polar orthorhombic (Pca21) ZrO2 with N on 3.12% of the anion sites and compensating vacancies on 1.56% of the O sites, (111) film at -2% biaxial strain, Zr32O61N2 cell, uniform polarization reversal with the polar and spacer layers swapping roles
functional: r2SCAN+rVV10
remark: this method missed its lab check; real films switch at far lower fields
theoretical intrinsic coercivity from the steepest slope of the polarization-reversal path, forward: 10.0 MV/cm
backward-switching intrinsic E$_c$, from the steepest gradient of the energy–polarization path: 4.9 MV/cm

anion-substituted WZ Al$_{0.67}$Sc$_{0.33}$N ([P] = 2.08% of anions), no applied stress, one quasirandom Al$_{32}$Sc$_{16}$PN$_{47}$ supercell, single-domain homogeneous reversal by way of the h-BN-type structure
functional: DFT (LDA)
remark: the same calculation in r2SCAN+rVV10 missed its lab check; real films switch at far lower fields
theoretical intrinsic coercivity from the steepest slope of the polarization-reversal path, forward: 10.4 MV/cm
backward-switching intrinsic E$_c$, from the steepest gradient of the energy–polarization path: 9.9 MV/cm

Zn and Si co-doped wurtzite Al$_{0.75}$Sc$_{0.25}$N (4.17% and 4.17% of cation sites, respectively), no applied stress, one quasirandom Al$_{32}$Sc$_{12}$Si$_2$Zn$_2$N$_{48}$ supercell, single-domain homogeneous reversal by way of the h-BN-type structure
functional: r2SCAN+rVV10
remark: this method missed its lab check; real films switch at far lower fields
theoretical intrinsic coercivity from the steepest slope of the polarization-reversal path, forward: 18.0 MV/cm
backward-switching intrinsic E$_c$, from the steepest gradient of the energy–polarization path: 17.8 MV/cm

wurtzite GaN with Be on 4.17% of the cation sites and Sn on 4.17% of the cation sites, stress-free, one quasi-random Ga44Be2Sn2N48 cell, uniform polarization reversal through the layered hexagonal structure
functional: DFT (LDA)
remark: the same calculation in r2SCAN+rVV10 missed its lab check; real films switch at far lower fields
theoretical intrinsic coercivity from the steepest slope of the polarization-reversal path, forward: 37.2 MV/cm
backward-switching intrinsic E$_c$, from the steepest gradient of the energy–polarization path: 37.2 MV/cm

polar Pca2₁ phase of ZrO$_2$ with 12.5 cat.% Ti, ε = 0% (biaxial), (111) film, Zr$_{28}$Ti$_4$O$_{64}$ SQS supercell, uniform P reversal, oxygen moving across the cation planes via a Pbcm structure
functional: DFT (LDA)
remark: the same calculation in r2SCAN+rVV10 missed its lab check; real films switch at far lower fields
theoretical intrinsic coercivity from the steepest slope of the polarization-reversal path, forward: 13.0 MV/cm
backward-switching intrinsic E$_c$, from the steepest gradient of the energy–polarization path: 13.4 MV/cm

polar orthorhombic (Pca21) HfO$_2$ with Mg on 6.25% of the cation sites and Mo on 6.25% of the cation sites, at zero stress, one Hf$_{28}$Mg$_2$Mo$_2$O$_{64}$ SQS realization, spatially uniform switching, roles of polar and spacer layers exchanged
functional: DFT (LDA)
remark: the same calculation in r2SCAN+rVV10 missed its lab check; another path to the same state is lower; real films switch at far lower fields
theoretical intrinsic coercivity from the steepest slope of the polarization-reversal path, forward: 17.1 MV/cm
backward-switching intrinsic E$_c$, from the steepest gradient of the energy–polarization path: 15.7 MV/cm

polar orthorhombic (Pca21) ZrO2 with Zn on 6.25% of the cation sites and Mo on 6.25% of the cation sites, stress-free, one quasi-random Zr28Zn2Mo2O64 cell, uniform polarization reversal with oxygen crossing the cation planes, through Pbcm
functional: DFT-PBEsol
remark: the same calculation in r2SCAN+rVV10 missed its lab check; real films switch at far lower fields
theoretical intrinsic coercivity from the steepest slope of the polarization-reversal path, forward: 12.8 MV/cm
backward-switching intrinsic E$_c$, from the steepest gradient of the energy–polarization path: 11.7 MV/cm

Ca and Ti co-doped wurtzite GaN (16.7% and 16.7% of cation sites, respectively), (0001) layer under equibiaxial strain of +2%, one Ga$_{32}$Ca$_8$Ti$_8$N$_{48}$ special quasi-random cell, domain-wall-free polarity inversion through the h-BN-like layered structure
functional: DFT-PBEsol
remark: the same calculation in r2SCAN+rVV10 missed its lab check; real films switch at far lower fields
theoretical intrinsic coercivity from the steepest slope of the polarization-reversal path, forward: 21.4 MV/cm
backward-switching intrinsic E$_c$, from the steepest gradient of the energy–polarization path: 21.0 MV/cm

w-AlN with 2.08% of the anion sites occupied by C and 2.08% by O, no applied stress, Al$_{48}$CN$_{46}$O supercell, polarization reversed uniformly by way of the layered hexagonal phase
functional: DFT (LDA)
remark: the same calculation in r2SCAN+rVV10 missed its lab check; real films switch at far lower fields
theoretical intrinsic coercivity from the steepest slope of the polarization-reversal path, forward: 27.3 MV/cm
backward-switching intrinsic E$_c$, from the steepest gradient of the energy–polarization path: 27.3 MV/cm

Zn and Sn co-doped wurtzite GaN (25% and 25% of cation sites, respectively), no applied stress, one quasirandom Ga$_{24}$Zn$_{12}$Sn$_{12}$N$_{48}$ supercell, single-domain homogeneous reversal by way of the h-BN-type structure
functional: DFT-r2SCAN
remark: the same calculation in r2SCAN+rVV10 missed its lab check; real films switch at far lower fields
theoretical intrinsic coercivity from the steepest slope of the polarization-reversal path, forward: 29.1 MV/cm
backward-switching intrinsic E$_c$, from the steepest gradient of the energy–polarization path: 29.1 MV/cm

lanthanum-doped HfO$_2$ in the polar Pca2_1 phase, La on 6.25% of cation sites with compensating V_O on 1.56% of O sites, ε = -1% (biaxial), (111) film, Hf$_{30}$La$_2$O$_{63}$ SQS supercell, uniform P reversal, oxygen moving across the cation planes via a Pbcm structure
functional: DFT-r2SCAN
remark: the same calculation in r2SCAN+rVV10 missed its lab check; real films switch at far lower fields
theoretical intrinsic coercivity from the steepest slope of the polarization-reversal path, forward: 18.0 MV/cm
backward-switching intrinsic E$_c$, from the steepest gradient of the energy–polarization path: 17.7 MV/cm